Computed values

Calculations on a (100)-oriented surface of calcium bismuth copper selenide (CaBiCuSe3) (P2_1/m) (outermost layer Cu, subsurface Se, from the bulk band edges) with r2SCAN+rVV10 yield an electron affinity of 3.43 eV.
With r²SCAN, we obtain for a (0001)-oriented surface of B6P (R-3m) (outermost layer 3 B, subsurface P, 3 B and 3 B, from the bulk band edges) an electron affinity of 3.94 eV.
With r²SCAN, we obtain for the (001) surface of Sr2MgRhO6 (I4/m) (ending in Sr2O2 over MgRhO4, from the bulk band edges) an electron affinity of 4.22 eV.
Calculations on a (001)-oriented surface of strontium bromide (SrBr2) (Pnma) (outermost layer a half-occupied layer of Br, subsurface Sr, a half-occupied layer of Br and 2 Br, from the bulk band edges) with r2SCAN+rVV10 yield an electron affinity of 3.07 eV.
With HSE06, we obtain for the (100) surface of P2S7 (P21/c) (ending in S over S, from the bulk band edges) an electron affinity of 3.98 eV.
Calculations on a (100)-oriented surface of indium aluminum arsenide (In2AlAs3) (I-4m2) (outermost layer In2AlAs3, subsurface In2AlAs3, from the bulk band edges) with HSE06 yield an electron affinity of 4.22 eV.
Calculations on a (210)-oriented surface of ordered Mg0.75Zn0.25Te (P-43m) (outermost layer a half-occupied layer of MgZn, subsurface Te, from the bulk band edges) with HSE06 yield an electron affinity of 3.50 eV.
With HSE06, we obtain for a (001)-oriented surface of Zn2K2Si8O19 (C2) (outermost layer a half-occupied layer of O, subsurface O and SiO, from the bulk band edges) an electron affinity of 2.18 eV.
Calculations on a (110)-oriented surface of KNiGa2(PO4)3·2H2O (C2/c) (outermost layer O, subsurface H, a half-occupied layer of O and P, from the bulk band edges) with HSE06 yield an electron affinity of 2.58 eV.
With r²SCAN, we obtain for a (001)-oriented surface of strontium cadmium tungsten oxide (Sr2CdWO6) (P2_1/c) (outermost layer 2 O, subsurface CdW, from the bulk band edges) an electron affinity of 2.90 eV.
With r2SCAN+U, we obtain for a (01-12)-oriented surface of cesium potassium vanadium fluoride (Cs2KVF6) (R-3m) (outermost layer KVF4, subsurface F, from the bulk band edges) an electron affinity of 2.23 eV.
With HSE06, we obtain for a (001)-oriented surface of bismuth scandium sulfide (BiSc3S6) (P2_1/m) (outermost layer Sc, subsurface S, from the bulk band edges) an electron affinity of 3.42 eV.
Calculations on a (10-10)-oriented surface of SbB2O4F (P3_2) (outermost layer O, subsurface SbF, from the bulk band edges) with r²SCAN yield an electron affinity of 2.61 eV.
With HSE06, we obtain for a (10-1)-oriented surface of aluminum vanadium oxide (AlV3O9) (C2/c) (outermost layer O, subsurface O, from the bulk band edges) an electron affinity of 6.19 eV.
Calculations on the (101) surface of In3GaSb4 (I-42m) (ending in In over Sb, from the bulk band edges) with HSE06 yield an electron affinity of 4.38 eV.
With HSE06, we obtain for the (100) surface of Sr2Mn2O5 (Pbam) (ending in O (out of SrO) over Mn, Sr (out of SrO) and O, from the bulk band edges) an electron affinity of 1.69 eV.
Calculations on the (100) surface of Hg2ZnS3 (Cmc21) (ending in HgS over ZnS, from the bulk band edges) with HSE06 yield an electron affinity of 5.01 eV.
With HSE06, we obtain for a (001)-oriented surface of RuBaO4F (P-1) (outermost layer O, subsurface F, from the bulk band edges) an electron affinity of 5.19 eV.
With HSE06, we obtain for a (001)-oriented surface of Zn3V4P6O24 (P-1) (outermost layer O, subsurface V, O and P, from the bulk band edges) an electron affinity of 3.56 eV.
Calculations on a (001)-oriented surface of magnesium indium tin arsenide (MgIn2SnAs4) (I-42m) (outermost layer a half-occupied layer of In, subsurface 2 As, from the bulk band edges) with r2SCAN+rVV10 yield an electron affinity of 4.34 eV.
With r²SCAN, we obtain for a (0001)-oriented surface of strontium silver sulfide (SrAg2S2) (P-3m1) (outermost layer Ag, subsurface S, from the bulk band edges) an electron affinity of 3.78 eV.
With r²SCAN, we obtain for a (100)-oriented surface of Ba4NaSb3O12 (Im-3m) (outermost layer a half-occupied layer of Ba4O2, subsurface O, from the bulk band edges) an electron affinity of 1.73 eV.
With HSE06, we obtain for a (101)-oriented surface of BiCa4NTe (Cmcm) (outermost layer BiCa4NTe, subsurface BiCa4NTe, from the bulk band edges) an electron affinity of 2.43 eV.
With r²SCAN, we obtain for a (001)-oriented surface of calcium oxide (CaO2) (I4/mmm) (outermost layer O, subsurface Ca, from the bulk band edges) an electron affinity of 2.02 eV.